| Formula | Space group | Functional | ΔEf [eV/atom] |
|---|---|---|---|
| Zr3Hf3P2As2 | Cm | DFT-PBEsol | -0.96 |